DFT results

| Compound | Space group | Method | Computed Eg (direct) [eV] | Computed electronic band gap Eg with SOC included [eV] | Volumetric mass density [g/cc] | Formation energy with respect to competing phases [meV/atom] |
|---|---|---|---|---|---|---|
| Li₂PbGeO₄ | No. 121 | HSE | 4.34 | 3.36 | 6.13 | 44 |